Simulation summary

Task: estimate the r2SCAN+rVV10 result for a polar o-phase (Pca21) HfO2 (100) film with 6 layers of metal ions and vacuum on both sides (polar axis c, 1×2 cell, bare, doped with 2 La for Hf and 1 O vacancy per 51 Å² cell, dopants in the middle layers) (remark: not checked against measurements; the doped film is only metastable).
Answer: solution energy (taking up hexagonal La2O3 and giving off monoclinic HfO2) 0.987 eV per La and magnitude of the change on doping in the vacuum-level step 0.80 eV